Within PBEsol (partly with r2SCAN force constants) + T-matrix and Boltzmann transport, a Be dopant on a Si site (Be(Si)) in 3C-silicon carbide (defect charge -2, concentration 1e20 cm⁻³, carrier-phonon scattering not included) (remark: the same calculation in r2SCAN missed its lab check on dopants that give free carriers; the defect's scattering is probably a little low; the change in the bonds probably reaches beyond the atoms calculated) is found to have a phonon thermal conductivity at 300 K with defect-induced force-constant changes but no mass difference of 338 W/(m K).